Simulation summary

| crystal | system | functional | remark | C_Q(¹⁷O) [MHz] |
|---|---|---|---|---|
| low-density a-InGaZnO4 (ρ = 5.24 g/cm³) | O atom (bonded to 1 In and 2 Ga; 2.85 Å from the defect) at an O vacancy holding two H (charge +2; as one H on metal and a hydroxyl; the missing O was bonded to 2 Ga and 2 Zn; nearest metals Ga at 1.8 Å, Ga at 1.9 Å, Zn at 2.6 Å, Zn at 3.4 Å and Zn at 3.6 Å) | LAK on r2SCAN geometries | such values missed their lab check; a learned potential made the glass; includes a lasting rearrangement of the glass | 5.19 |